{"formula": "KCo4Se4", "sg": "Cmmm", "xc": "DFT (r2SCAN)", "ρ_calc [g/cm3]": 4.76, "decomposition energy ΔEd (compound minus competing phases) [meV/atom]": 28, "cohesive energy [eV per atom]": 3.77, "density of states at the Fermi energy [per eV per atom]": 0.40}
{"formula": "rhombohedral Li₇Nd₂Te₆", "sg": "R3m", "xc": "DFT (r2SCAN)", "ρ_calc [g/cm3]": 4.51, "decomposition energy ΔEd (compound minus competing phases) [meV/atom]": 34, "density of states at the Fermi energy [per eV per atom]": 0.13}